| Formula | Space group | System | Theory | Remark | Result |
|---|---|---|---|---|---|
| Be2SnSiP4 | I-4, No. 82 | Au_Be (site 1 of 2), 1-in-10 replacement | r2SCAN | doubtful: the moment doesn't fit the electron count, so bands are partly filled on this k-mesh | theoretical largest eigenvalue gap in the neighborhood of the Fermi level 0.697 eV; theoretical energy separation between the highest filled and lowest empty states 0.000 eV |
| manganese iron germanide (MnFe6Ge) | P-6m2, No. 187 | Cr_Fe (site 2 of 2), 1-in-18 replacement | r2SCAN | doubtful | substitution energy 0.17 eV |
| SrIn2Bi intermetallic | - | slab model of the (100) surface, film thickness ~10 Å, plane indexed on the ordered lattice, Ga replacing the outermost In atoms | r2SCAN | - | theoretical bandgap 0.00 eV |
| Sr3Si2As4 | C2/c, No. 15 | (001) facet, thickness t = 6.2 Å | HSE06 | - | theoretical lowest direct bandgap 1.780 eV |
| Hf5Ni | P2/m | - | PBEsol | - | electronic DOS in a window of about ±0.4 eV centered on the Fermi energy 1.124 states/eV per atom |
| SrCaIr2Si2 | P4mm | neutral Ca-on-Sr antisite, 24-atom cell, from the pure elements | MS2 | doubtful: it includes the strain energy of another functional's geometry | formation energy E_f -0.01 eV |
| magnesium vanadium oxide (MgV2O4) | I41/amd, No. 141 | Nb_Mg, 1-in-4 replacement | PBEsol | not the ground state; doubtful: the cells may differ in a second way, such as a distortion that only some of them made, so their differences needn't come from the stated change | substitution energy 3.57 eV |
| CsIBr2 | R-3m | (11-20) surface, 12.8 Å film | r2SCAN+SOC | doubtful: it includes the strain energy of another functional's geometry | specific surface energy 0.09 J/m^2 |
| Pb4SSe2Te | P4/mmm | (110) surface, 15.4 Å film | r2SCAN+rVV10 | - | electron affinity χ 3.79 eV |
| Pb3CdSeTe3 | Pmmm, No. 47 | Vac_Pb^× (site 2 of 2), cell size N_atoms = 32 | r2SCAN | doubtful: the moment doesn't fit the electron count, so bands are partly filled on this k-mesh | theoretical energy separation between the highest filled and lowest empty states 0.000 eV |
| hafnium niobium silicide (HfNb2Si2) | P4/mbm, No. 127 | (100) facet, thickness t = 10.2 Å | r2SCAN | - | vacuum work function 4.11 eV |
| NbO-type molybdenum mononitride | - | C_N, 1-in-12 replacement | MS-B86bl | - | electronic DOS in a window of about ±0.4 eV centered on the Fermi energy 0.367 states/eV per atom |